- CoF2 adsorbed on Co/Si-terminated CoSi2(110): rev-vdW-DF2 (remark: some starts fell apart, so it may be short-lived) shortest Co–Si bond length between adsorbate and surface 2.21 Å, shortest Co_ads–Co_surf distance 2.44 Å, shortest F–Co bond length between adsorbate and surface 2.05 Å, intra-adsorbate Co–F bond length 1.86 Å